Simulation summary

## Th2AsO5F (P-1)
r2SCAN+D4 results
static dielectric constant ε0: 12.7